Compound & Space group & System & Method & Remark & Result \\
\hline
O_Se point defect in suspended monolayer 2H-MoSe$_{2}$ & - & - & r2SCAN+rVV10 & - & most stable charge with Fermi level in mid gap 0.00 e \\
C_O+F near the a-SiO$_{2}$/a-InGaZnO$_{4}$ interface (model 2) & - & in the amorphous InGaZnO$_{4}$, 2.0 Å away from interface 1 & r2SCAN & one site in one model; includes a wider rearrangement of the stack; an unsure charge correction; not checked against measurements & binding energy (positive if bound) relative to a free F atom (charge +3 before and after) 4.32 eV; binding energy (positive if bound) relative to a free F atom (Fermi level at the VBM of amorphous InGaZnO4) 2.30 eV; binding energy (positive if bound) relative to a free F atom (Fermi level at mid-gap of amorphous InGaZnO4) 3.06 eV; binding energy (positive if bound) relative to a free F atom (Fermi level at the CBM of amorphous InGaZnO4) 3.81 eV \\
gas-phase reaction e + MoSCl → MoCl + S⁺ + 2e & - & - & PBE0-D3(BJ)//ωB97X-D3(BJ) & not checked against measurements & thermochemical threshold energy at 0 K 14.70 eV \\
a-In–Ga–Zn–O with cation ratio In:Ga:Zn = 1:1:2 & - & O atom (bonded to 1 In, 1 Ga and 1 Zn; 3.11 Å from the defect) at an O vacancy holding one H (charge +1; as H on metal; the missing O was bonded to 1 In, 1 Ga and 2 Zn; nearest metals In at 2.0 Å, Zn at 2.3 Å, Zn at 2.4 Å, Ga at 2.7 Å and Zn at 3.5 Å) & r2SCAN & such values missed their lab check; a learned potential made the glass; includes a lasting rearrangement of the glass & quadrupole coupling C_Q of ¹⁷O 4.27 MHz; field-gradient asymmetry η 0.14 \\
gas-phase reaction TaI5 + HF → TaFI4 + HI & - & - & CCSD(T)//PBE0-D3(BJ) & - & reaction enthalpy at 298 K -32.2 kJ/mol \\
amorphous In-Ga-Zn oxide (In:Ga:Zn = 4:1:1) & - & In atom (neighbours O at 2.05, 2.11, 2.14, 2.23 and 2.26 Å; nearest metal In at 3.14 Å; 2.35 Å from the defect) at an O vacancy (charge +1; the missing O was bonded to 4 In; nearest metals In at 2.2 Å, In at 2.2 Å, In at 2.3 Å, In at 2.7 Å and In at 3.8 Å) & r2SCAN & not checked against measurements; a learned potential made the glass; it may ionize in a larger cell; this method's Ga and In couplings were 30 to 70% too small in two measured radicals; the isotropic part lacks core polarization; this form is never the stable one in HSE06 & isotropic ¹¹⁵In hyperfine coupling 365 MHz; principal ¹¹⁵In hyperfine value (smallest in size) 354 MHz; principal ¹¹⁵In hyperfine value (middle in size) 355 MHz; principal ¹¹⁵In hyperfine value (largest in size) 387 MHz \\
gaseous CoOBr2 & - & name: dibromooxocobalt & r2SCAN-D4//ωB97X-D3(BJ) & not checked against measurements; the double hybrid and the other functionals disagree & adiabatic electron affinity 3.92 eV \\
aqueous cleavage of the In-O bond of [In(OH)3-OSi(OH)3]⁻ (a cluster model of a silicate of In) by F⁻ & - & extra explicit H2O: 3, etchant: 1 mol/L, path: alternative to lowest found, mechanism: metal binds incoming group first & LC-ωPBE-D3(BJ)/SMD//B3LYP-D4 & this method missed its lab check; continuum solvation is poor at so high a charge; the metal has fewer neighbors than in many solids, so may react far more easily than its film; the metal may hold too few waters; ωB97M-V's barriers on metals are below measured ones; forms with a further bridge, which can be much lower, were left out & Gibbs energy barrier at 25 °C (largest rise from the reactants or any minimum reached first) 50.7 kJ/mol \\
the reaction COOH* → CO* + OH* on Co(0001) & - & - & harmonic transition-state theory on r2SCAN+rVV10//rev-vdW-DF2 & the same calculation in rev-vdW-DF2 missed its lab check on barriers; the saddle is mainly another motion than the bond's breaking & log10 of the forward rate constant in s⁻¹ (200 °C) 8.6; log10 of the forward rate constant in s⁻¹ (300 °C) 9.4; log10 of the forward rate constant in s⁻¹ (400 °C) 9.9; log10 of the backward rate constant in s⁻¹ (300 °C, per site at unit coverages) -1.0 \\
chlorine-terminated silicon (100) in the 2×1 reconstruction (one Cl at each end of every dimer) & - & one impact of a neutral 50 eV Ar atom, incident along the normal, aimed at a point 0.1 Å from the highest atom, which is Cl, on a line that passes 0.10 Å from Cl 1.9 Å above the top and 0.67 Å from Si at the top, slab at 0 K, at the moment of the greatest force on the projectile & RPBE on r2SCAN geometries & not checked against measurements; one trajectory, not a mean & potential energy (relative to the slab at rest and the projectile far away) 26.50 eV \\
AlN(10-10) fully covered by NH$_{2}$ on the top Al sites and H on the top N sites, one per site & - & reaction N-AlMe2* + H → N-AlMe* + CH4 (ligand's removal by a hydrogen atom; following N-H* + AlMe3 → N-AlMe2* + CH4; the grafted Al is bonded to one N and one NH2 of the surface), 0.93 nm² surface cell & transition-state theory on HSE06-D3(BJ)//r2SCAN+rVV10 & not checked against measurements & log10 of the rate of crossing the barrier in s⁻¹ (from the gas at 1 Torr, per free site, 100 °C) -5.6; log10 of the rate of crossing the barrier in s⁻¹ (from the gas at 1 Torr, per free site, 200 °C) -3.3; log10 of the rate of crossing the barrier in s⁻¹ (from the gas at 1 Torr, per free site, 300 °C) -1.8; log10 of the rate of crossing the barrier in s⁻¹ (from the gas at 1 Torr, per free site, 400 °C) -0.7 \\
a-InZnO (In:Zn = 1:3) & - & Zn atom (bonded to 4 O; 3.64 Å from the defect) at an O vacancy (charge +2; the missing O was bonded to 2 In and 2 Zn; nearest metals In at 1.6 Å, Zn at 2.8 Å, In at 2.8 Å, Zn at 3.2 Å and Zn at 3.2 Å) & r2SCAN & not checked against measurements; a learned potential made the glass; includes a lasting rearrangement of the glass; without the cell's charged background, about 0.2 eV higher per unit of positive charge; with the core hole its sign may differ & initial-state Zn 1s binding-energy shift (relative to its element's mean in the defect-free film) 0.09 eV; initial-state Zn 1s binding-energy shift (relative to the same atom without the defect) 0.10 eV \\
a-Al$_{2}$O$_{3}$ slab with 7.2 surface OH per nm² & - & reaction [C6H5S]* + MoO2Cl2 → Cl* + [C6H5S]MoO2Cl at a full inhibitor layer of benzenethiol (bound by PhSH + OH* → C6H5S* + H2O; 2.7 per nm²), 1.11 nm² periodic slab, gas held at 10 Pa & transition-state theory on rev-vdW-DF2//r2SCAN+rVV10 & not checked against measurements; one patch of a glass that a learned potential made; the slab has a lower form; with estimated vibrations & Arrhenius activation energy of desorption of the gaseous product (400 °C) 0.82 eV; log10 of the rate constant of desorption of the gaseous product in s⁻¹ (400 °C) 12.2 \\
gaseous MoCl2(CO) & - & name: carbonyldichloromolybdenum & binary-encounter-Bethe (BEB) theory on Hartree-Fock orbitals with an ωB97M-V threshold & not checked against measurements; Hartree-Fock's electronic state may differ from DFT's; a ground state's spin is unsure & electron-impact ionization rate coefficient (Maxwellian electrons, kT = 2 eV) 3.2e-16 m³/s; electron-impact ionization rate coefficient (Maxwellian electrons, kT = 3 eV) 2.7e-15 m³/s; electron-impact ionization rate coefficient (Maxwellian electrons, kT = 5 eV) 1.8e-14 m³/s; electron-impact ionization rate coefficient (Maxwellian electrons, kT = 10 eV) 9.2e-14 m³/s \\
HCl on clean amorphous HfO$_{2}$ & - & coverage 0.84 per nm², reacted: split into Cl (on Hf) and H (on O), 1 Cl-H bond opened & ωB97M-V//r2SCAN+rVV10 & not checked against measurements; one small patch, and a learned potential made the glass; other products may be lower & reactive adsorption energy from the gas (negative if exothermic) -2.80 eV \\
an isolated pair of neutral Sn and Ir atoms & - & lowest electronic state found, relative to the separate atoms & scalar-relativistic LDA & not checked against measurements; lacks spin-orbit coupling, which matters here & interaction energy (1.1 Å apart) 189.3 eV; interaction energy (1.2 Å apart) 120.9 eV; interaction energy (1.3 Å apart) 76.98 eV; interaction energy (1.4 Å apart) 47.68 eV; interaction energy (1.5 Å apart) 28.62 eV; interaction energy (1.6 Å apart) 16.21 eV \\
cubic TaC & #225 & B at a vacancy trap on the C sublattice, B adjacent to 6 Ta & r2SCAN & - & Bader charge of B -1.68 e; Bader volume of B 11.3 Å³ \\
a-MoO$_{3}$ with 4.1 OH/nm² (Mo native oxide model) & - & inhibitor layer of aniline (bound by aniline + OH* → C6H6N* + H2O), 1.46 nm² supercell & optB88-vdW//r2SCAN+rVV10 & r2SCAN+rVV10 missed its lab check on layers' densities and losses; one patch of a glass that a learned potential made; this layer may not form & saturation coverage (until sites run out or further molecules gain over 0.5 eV less than the first) 2.7 molecules per nm² \\
Hf(NMe2)4 adsorbed on hydroxylated wurtzite ZnO(10-10), with 3.0 terminal OH, 3.0 bridging OH and 3.0 H2O per nm² & - & intact molecule, surface coverage 0.75 nm^-2 & r2SCAN+rVV10 & not checked against measurements; at best metastable, as a reacted form is lower in r2SCAN+rVV10 & adsorption energy (negative if bound) -1.64 eV \\
aqueous In(OH)2(H2O)-NHIn(OH)2(H2O) & - & before any attack on the bond shown by the dash, its lowest tautomer has a proton moved & ωB97M-V/SMD//B3LYP-D4 & - & In-N Wiberg bond order (bond to the leaving group) 0.46; intrinsic atomic orbital charge on the central In 1.61 e; intrinsic atomic orbital charge on the leaving N -1.01 e; HOMO energy -10.499 eV; LUMO energy (may be a diffuse state) -0.056 eV \\
the reaction CH2NCH* → CH2NC* + H* on Ni/Si-terminated NiSi(111) & - & - & harmonic transition-state theory on rev-vdW-DF2 & this method missed its lab check on barriers & log10 of the forward rate constant in s⁻¹ (200 °C) 3.0; log10 of the forward rate constant in s⁻¹ (300 °C) 4.9; log10 of the forward rate constant in s⁻¹ (400 °C) 6.1; log10 of the backward rate constant in s⁻¹ (300 °C, per site at unit coverages) 5.1 \\
C-type Y$_{2}$O$_{3}$ & - & migration of the Mg interstitial, path: the lowest for long-range travel, charge +2 & PBEsol & a rival form or path lies close; not checked against measurements & migration volume (positive if pressure raises the barrier) -0.1 Å³; slope of the migration barrier with tensile biaxial strain in the (001) plane (minimum over orientations) -29 meV/%; slope of the migration barrier with tensile biaxial strain in the (001) plane (maximum over orientations) 28 meV/%; slope of the migration barrier with tensile strain under uniaxial stress along [110] (minimum over orientations) -55 meV/%; slope of the migration barrier with tensile strain under uniaxial stress along [110] (maximum over orientations) 65 meV/% \\
the transition state of the gas-phase reaction HCl + Si(OH)3(Si(OH)3) → SiH(OH)3 + SiCl(OH)3 & - & singlet path; second reactant: a molecular model of an oxygen vacancy, which is an Si-Si bond; surface modeled: silica & ωB97X-D3(BJ) & - & Si-Cl distance (forming bond) 3.01 Å; Si-Cl Mayer bond order (forming bond) 0.18 \\
the reaction HCHO* → HCO* + H* on Ru(10-15) & - & - & optB88-vdW//rev-vdW-DF2 & the same calculation in rev-vdW-DF2 missed its lab check & activation barrier from the adsorbed reactant 0.27 eV; energy of the transition state relative to the gas-phase reactant -1.52 eV \\